Computed values

When the O_i–V_Si center in zincblende Si0.5Ge0.5 (chemically ordered alloy, total spin moment of 0 μ_B in the 0 charge state and 1 μ_B in the -1 charge state) is calculated with r2SCAN (remark: the same atoms are lower as another defect; from an extrapolated curve; such barriers missed their lab check, and real ones can be far lower), the classical capture barrier from the configuration-coordinate curves (electron capture at charge 0) is 0.30 eV. When the reaction AlH3(N(CH3)3)* → AlH3* + N(CH3)3* on Al/Ni-terminated NiAl(110) precovered with 3.0 Me-amd per nm² (1.64 nm² cell, Me-amd: N,N'-dimethylacetamidinate) is calculated with harmonic transition-state theory on rev-vdW-DF2 (remark: this method missed its lab check on clean surfaces' barriers; getting through the layer probably has a higher barrier; may be too fast, as any rise to the separated fragments isn't counted), the log10 of the forward rate constant in s⁻¹ (200 °C) is 3.6, the log10 of the forward rate constant in s⁻¹ (300 °C) is 4.8, the log10 of the forward rate constant in s⁻¹ (400 °C) is 5.6 and the log10 of the reaction probability per collision from the gas (300 °C, if the layer doesn't block it) is -7.8. We ran r2SCAN on F on O's site next to Zr on Hf's site in monoclinic HfO2 in P21/c (charge -1, on the O site with 3 Hf at 2.04 to 2.14 Å, atom: F with 2 Hf at 2.15 to 2.24 Å, 1 Zr at 2.26 Å and 6 O at 2.46 to 2.78 Å, part of the defect) and found that its Bader charge of F (ground state) is -0.80 e. When the band of the antisymmetric Ru-O stretch of O bonded to two Ru (one mode per cell) at the reacting site after the step RuO4 → RuO3* + O* on clean Ru(0001) (in-plane cell area of 1.0 nm²) is calculated with PBEsol (remark: not checked against measurements; the product may have lower forms), the infrared intensity (per cell, field normal to the surface) is 0.9 km/mol. We ran r2SCAN+rVV10 on SiH(NMe2)3 adsorbed on fluorinated anatase TiO2(101), with 5.2 terminal F and 5.2 bridging F per nm² (non-dissociative adsorption, θ = 0.86 nm⁻²) (remark: the gap nearly closes, so it's sensitive to the cell and method; at best metastable, as a reacted form is lower in r2SCAN+rVV10) and found that its net Bader charge on the adsorbate is 0.61 e, its vacuum level shift on adsorption is -2.24 eV and its magnitude of the adsorbate's Hirshfeld spin moment is 0.57 μB. We ran PBEsol on HSE06 geometries on the C_i–C_Si center in 4H-SiC (4H polytype, charge +1, spin 1/2, on the quasi-cubic site of Si, about Cs symmetry, nucleus: C with 3 C at 1.40 to 1.47 Å, part of the defect, 1.4 Å from the atom with the most spin) and found that its isotropic ¹³C hyperfine coupling a is -15.5 MHz, its axial ¹³C hyperfine coupling b (A∥ = a + 2b) is -1.42 MHz and its net spin on the atom (in its Voronoi cell) is 0.001 electrons. When an O atom (neighbours Ga at 1.84 Å (which has 4 O), Zn at 1.98 Å (4 O), Zn at 2.01 Å (3 O); 2.67 Å from the defect) at an O vacancy holding two H (charge 0; as two H on metals; the missing O was bonded to 1 Ga and 2 Zn; nearest metals Ga at 1.8 Å, Zn at 2.0 Å, Zn at 2.1 Å, Zn at 2.8 Å and Zn at 3.7 Å) in a-Ga-Zn-O (cation ratio Ga:Zn = 1:1) is calculated with r2SCAN (remark: not checked against measurements; a learned potential made the glass; with the core hole its sign may differ), the initial-state O 1s binding-energy shift (relative to its element's mean in the defect-free film) is 0.03 eV and the initial-state O 1s binding-energy shift (relative to the same atom without the defect) is 0.44 eV. When gaseous Ti(NH3) (name: amminetitanium) is calculated with binary-encounter-Bethe (BEB) theory on G0W0 levels//ωB97X-D3(BJ) (remark: not checked against measurements), the total electron-impact ionization cross section at 8 eV is 2.54 Å², the total electron-impact ionization cross section at 10 eV is 4.14 Å², the total electron-impact ionization cross section at 12 eV is 5.31 Å², the total electron-impact ionization cross section at 15 eV is 6.57 Å², the total electron-impact ionization cross section at 20 eV is 8.01 Å² and the total electron-impact ionization cross section at 30 eV is 9.53 Å². We ran r2SCAN on an O atom (bonded to 1 Ga and 2 Zn; 2.93 Å from the defect) at an O vacancy (charge 0; the missing O was bonded to 2 Ga and 1 Zn; nearest metals Zn at 1.5 Å, Ga at 1.8 Å, Ga at 2.1 Å, Zn at 3.1 Å and Zn at 3.3 Å) in amorphous 1:1:2 indium-gallium-zinc oxide (remark: not checked against measurements; a learned potential made the glass; includes a lasting rearrangement of the glass; with the core hole its sign may differ) and found that its initial-state O 1s binding-energy shift (relative to its element's mean in the defect-free film) is -0.27 eV and its initial-state O 1s binding-energy shift (relative to the same atom without the defect) is -0.12 eV. When the Ti_Hf–Ga_Hf center in ordered Hf0.5Zr0.5O2 in Pc (ordered alloy, lowest-energy configuration for each charge state) is calculated with HSE06 (remark: the pair may not be bound; not checked against measurements), the relaxation volume (charge -3, Fermi level at the valence band top) is 4.9 Å³ and the relaxation volume (charge -3, Fermi level at the conduction band bottom) is -0.3 Å³. We ran PBEsol on HSE06 geometries on the Co_Si defect in sinoite (Si2N2O) (charge 0, spin 5/2, about C1 symmetry, nucleus: N with 2 Si at 1.70 to 1.71 Å and 1 Co at 1.83 Å, 1.83 Å from the atom with the most spin) and found that its isotropic ¹⁴N hyperfine coupling a is 7.58 MHz, its axial ¹⁴N hyperfine coupling b (A∥ = a + 2b) is -1.82 MHz, its quadrupole coupling eQVzz/h of ¹⁴N is -0.58 MHz and its net spin on the atom (in its Voronoi cell) is 0.397 electrons. When an ordered monolayer of the phosphonic acid C4H11O3P (R-PO(OH)2 → RPO3H* + H*, R = butyl, H* on a surface anion) on bare MgO(100) (3.79 molecules per nm², 1 per cell) is calculated with rev-vdW-DF2 (remark: this kind of calculation missed its lab check), the monolayer thickness (from the uncoated surface's top atom to the molecules', not counting H) is 6.2 Å. We ran transition-state theory on RPBE//r2SCAN+rVV10 on the etch step (*Si)2(*SiF)SiF → the surface without it + SiF2(g) (SiF2 leaving, with its neighbour's F; doped with As; As in place of a subsurface Si, two bonds from the site) on Si(100)(2×1) with two F atoms per dimer (one on each Si) (simulation cell of 1.18 nm²) (remark: r2SCAN+rVV10 missed its lab check on barriers; a state is metallic, and so sensitive to the k-mesh; for the first to leave a perfect terrace; for very heavy doping, and the dopant's effect is uncertain by about 0.1 eV; the saddle may be that of another motion) and found that its log10 of the rate constant of crossing the barrier in s⁻¹ (25 °C) is -38.7, its log10 of the rate constant of crossing the barrier in s⁻¹ (250 °C) is -15.2 and its log10 of the rate constant of crossing the barrier in s⁻¹ (600 °C) is -2.6. We ran rev-vdW-DF2//r2SCAN+rVV10 on the reaction 1/2 Cl2(g) → Cl(surface) on initially clean GaN(10-10) after adsorption of 12.2 Cl atoms per nm² (surface area of 0.99 nm² per cell) (remark: not checked against measurements; a rebuilt layer, which a real surface needn't reach) and found that its mean reaction energy (from zero up to this coverage) is -1.33 eV and its mean reaction energy (from 8.1 per nm² up to this coverage) is -1.01 eV. We ran harmonic transition-state theory on RPBE//rev-vdW-DF2 on the conversion of one adsorbed H2O2 to 2 adsorbed OH species on the molybdenum (110) surface precovered by (CH3)3CN at an areal density of 2.9 per nm² (in-plane cell area 1.75 nm²) (remark: no saddle, as the path falls straight to the products; may be too fast, as any rise to the separated fragments isn't counted; a reactant or product has no intact minimum) and found that its log10 of the backward rate constant in s⁻¹ (300 °C, per site at unit coverages) is -29.2. When the C-doped Σ3 (111)[1-10] coherent twin grain boundary of fcc Ir (interstitial solute, 1.3×10¹⁴ atoms/cm²) is calculated with r2SCAN (remark: the solute's site lies off the boundary plane), the shortest C-Ir distance is 2.03 Å, the Bader charge of the C solute is -0.67 e and the expansion normal to the boundary, relative to the clean one is 0.06 Å.